DFT results

PBEsol predicts that Pt₂AuCu₅ (I4/mmm, tetragonal) has an incompressibility of 198 GPa.
HSE06 gives Mg2GeSe4 (I-42m) an incompressibility of 30 GPa.
PBEsol predicts that Cd₂Ge₂P₃As (C2, monoclinic) has an incompressibility of 70 GPa.
rVV10 predicts that Se₄O₉ (R3̄, rhombohedral) has an incompressibility of 38 GPa.
rev-vdW-DF2 predicts that RhSn₂ (Fm3̄m, cubic) has an incompressibility of 90 GPa.
PBEsol predicts that Ga2CrN3 (C2/m) has an incompressibility of 246 GPa.
PBEsol gives YSc₂In₂N₅ (Cm, monoclinic) an incompressibility of 186 GPa.
PBEsol predicts that NiAu₇ (Fm3̄m, cubic) has an incompressibility of 180 GPa.
HSE06 predicts that CaZr₂Ir₂ (I4/mmm, tetragonal) has an incompressibility of 126 GPa.
PET-OMAD-S (machine-learned potential) gives Ta2TiMoSi4 (Pmm2) an incompressibility of 178 GPa.
r2SCAN gives Ga₄C₂SSe (I4̄, tetragonal) an incompressibility of 110 GPa.
PBEsol predicts that Zn₄Se₂STe (I4̄2m, tetragonal) has an incompressibility of 64 GPa.